| Compound | System | Functional | Remark | Mean energy of the Ce f level in the conduction band (above the valence band edge) [eV] | Bottom of the Ce f level in the conduction band (above the valence band edge) [eV] | Top of the Ce f level in the conduction band (above the valence band edge) [eV] | Filling of the Ce f level in the conduction band [%] | Share on Ce of the Ce f level in the conduction band [%] |
|---|---|---|---|---|---|---|---|---|
| cerium-doped Zn2SnO4 (P4122) (Ce on 6.25% of Sn sites, 7.7 × 10²⁰ Ce atoms per cm³) | periodic array of neutral dopants, at the undoped r2SCAN lattice, no spin-orbit coupling | TASK on r2SCAN geometries | not checked against measurements | 3.15 | 3.04 | 3.24 | 0.0 | 91 |